Calculated properties

| Compound | Symmetry | Case | Functional | Remark | Result | lab value |
|---|---|---|---|---|---|---|
| Ba-Ir-Rh-Ga compound Ba2IrRh3Ga10 | Cm | - | PBEsol | - | atomic volume 19.1 Å3/atom | - |
| L12-ordered CoPt3 | - | - | r2SCAN+rVV10 | - | average DOS within approximately ±0.4 eV of the Fermi level 0.787 states/eV per atom; spin polarisation in the vicinity of the Fermi level -18.87 %; largest local spin magnetic moment μ_spin 2.257 μ_B | ordered moment 1.64 μB (L1_2 ordered, for Co, bulk, chemically ordered, polarized neutron scattering) |
| WMoAs2Br2 | P3m1 | neutral antisite Mo on the W sublattice, 24-atom cell, chemical potentials of the pure elements | TPSS | doubtful: it includes the strain energy of another functional's geometry | formation enthalpy -0.61 eV | - |
| Sn3GeSi10 | Cm | P on the Si site (site 9 of 10), substituted fraction x = 1/50 | r2SCAN+SOC | - | average DOS within approximately ±0.4 eV of the Fermi level 0.139 states/eV per atom | - |
| HfZr2S6 | R-3 | Sn substituting for Hf, 1 in 4 | rVV10 | - | substitution energy 4.18 eV | - |
| V-Ru compound V3Ru | Cmcm | (001) surface, slab thickness = 4.2 Å | HSE03 | - | average DOS within approximately ±0.2 eV of the Fermi level 1.004 states/eV per atom | - |
| Sc2SnN (scandium tin nitride) | R-3m | - | SevenNet-l3i5 (machine-learned potential) | - | VRH shear modulus G 50.94 GPa; Young's modulus (Voigt–Reuss–Hill average) 131.9 GPa; C11 185.7 GPa; C12 85.49 GPa; C13 65.80 GPa; C33 165.6 GPa | - |
| Y2HfP3 (yttrium hafnium phosphide) | P-3m1 | neutral He interstitial, 24-atom cell, chemical potentials of the pure elements | r2SCAN | - | formation enthalpy 2.25 eV | - |
| CdHg4Se2Te3 | R3m | - | LDA | - | ΔEf -0.18 eV atom⁻¹ | - |
| K2N2Cl | C2/m | - | v2-sregTM | - | calculated Eg 0.00 eV | - |
| GaAl3Sb4 (gallium aluminum antimonide) | I-42m | neutral Al vacancy (site 2 of 2), simulation box of 32 atoms | r2SCAN | - | average outward displacement of the defect's nearest neighbors -0.115 Å; maximum atomic displacement in the host lattice 0.127 Å | - |
| Rb-Cd-Pb compound Rb2CdPb | Cmcm | neutral Rb vacancy, simulation box of 32 atoms | r2SCAN+rVV10 | doubtful: the moment doesn't fit the electron count, so bands are partly filled on this k-mesh | calculated largest gap near EF 0.218 eV; calculated occupied-unoccupied gap 0.000 eV | - |
| La3PdGe3 (lanthanum palladium germanide) | Imm2 | - | r2SCAN | - | unit cell dimension a 4.282 Å; cell length b 4.414 Å; lattice parameter c 18.95 Å | - |
| Ga4Al2AsSb5 | P3m1 | Sn on the Sb site (site 3 of 5), substituted fraction x = 1/20 | HSE06 | doubtful: it includes the strain energy of another functional's geometry | substitution energy 1.33 eV | - |
| Mg2Sc2MnS6 | - | (110) film, about 10 Å thick (on the ordered crystal's own axes), with O for the outermost S | HSE06 | - | largest local spin magnetic moment μ_spin 4.480 μ_B | - |
| scandium oxide chloride (ScOCl) | - | Te on the Cl site in a sheet, substituted fraction x = 1/8 | PBEsol | - | total magnetic moment per cell 1 μ_B; largest local spin magnetic moment μ_spin 0.575 μ_B | - |
| La2NiTiO6 (lanthanum nickel titanium oxide) | P21/c | (010) surface, slab thickness = 5.5 Å | optPBE-vdW | - | electron affinity χ 4.03 eV | - |
| Nb2Co2In | P4/mbm | (101) surface, 5.6 Å film | PBEsol | - | average DOS within approximately ±0.2 eV of the Fermi level 0.919 states/eV per atom | - |
| PbCd3S4 (lead cadmium sulfide) | Cm | (010) surface, slab thickness = 4.2 Å | PBEsol | doubtful: this method may have relaxed the cell to another structure than the given one | ionization energy 5.64 eV | - |
| BaCuN (barium copper nitride) | P42/mmc | Cs on the Ba site, substituted fraction x = 1/8 | r2SCAN | - | unit cell dimension a 3.751 Å; lattice parameter c 8.401 Å; doped-site bond distance d_avg, averaged over the 4 nearest neighbours 2.968 Å; per-atom volume change ΔV/V0 1.113 % | - |
| CuRhGe (copper rhodium germanide) | P-62m | Sn on the Ge site (next to 6 Cu and 3 Rh), substituted fraction x = 1/9 | rMS-RPBEl | doubtful: it includes the strain energy of another functional's geometry | substitution energy 0.57 eV | - |
| YZrGe | I4/mmm | (001) surface, 7.9 Å film | r2SCAN | - | surface energy per unit area 0.89 J m-2 | - |
| MoO2 | - | (110) film, about 10 Å thick | HISS | - | calculated Eg 0.00 eV | - |
| Na2PtS2 (sodium platinum sulfide) | Immm | - | PET-OMat-S+D3(BJ) (machine-learned potential) | - | ΔEf -0.94 eV atom⁻¹ | - |
| V-W-Cr compound V5W4Cr | P4/mmm | (101) surface, slab thickness = 11.8 Å | vdW-DF-cx | - | average DOS within approximately ±0.2 eV of the Fermi level 0.912 states/eV per atom | - |
| Zr-Ni-Sn compound Zr2Ni2Sn | P42/mnm | (100) surface, slab thickness = 3.5 Å | r2SCAN+rVV10 | - | E_vac − EF 3.78 eV | - |
| HfSeHBr | - | neutral Se vacancy in a sheet, simulation box of 36 atoms | WC | doubtful | ionization energy 5.11 eV | - |
| Pd-Cu-In compound Pd4Cu3In2 | C2/m | (001) surface, slab thickness = 15.9 Å | HSE06 | doubtful: it includes the strain energy of another functional's geometry | surface energy per unit area 1.25 J m-2 | - |
| BaSrSnO4 (barium strontium tin oxide) | Cmcm | - | r2SCAN | - | unit cell dimension a 5.811 Å; cell length b 12.98 Å; lattice parameter c 5.815 Å | - |
| α-BaZrP2O8 | - | F on the O site (site 3 of 3), substituted fraction x = 1/24 | HSE06 | - | calculated largest gap near EF 4.755 eV; calculated occupied-unoccupied gap 1.472 eV; total magnetic moment per cell 1 μ_B; largest local spin magnetic moment μ_spin 0.463 μ_B | - |
| Ti-Nb-Mn-Ru compound TiNbMnRu | P4mm | (110) surface, slab thickness = 6.4 Å | r2SCAN | doubtful | net spin moment 0.39 μB per atom | - |
| Y-Ag-Ga compound Y3Ag3Ga8 | C2/m | - | HSE06 | - | average DOS within approximately ±0.4 eV of the Fermi level 0.224 states/eV per atom | - |